{"compound": "CsGe3P3", "space_group": "Pmc21, No. 26", "method": "HSE06@PBE", "calculated smallest direct gap [eV]": 1.923}
{"compound": "Ag3PS3", "space_group": "R3c, No. 161", "method": "PBE", "heat of formation [eV atom⁻¹]": -0.11}